First-principles data

compound  case  functional  remark  stable charge state with the Fermi level at the VBM of monolayer WSe2 [e]  thermodynamically stable charge state q at E_F = E_c of monolayer WSe2 [e]
O-vacancy–2H complex near the interface of an amorphous Al2O3 overlayer on monolayer WSe2  at a depth of 1.7 Å in amorphous Al2O3 from interface 1  HISS  one site in one model; shallow levels aren't counted; includes a wider rearrangement of the stack  2  0.00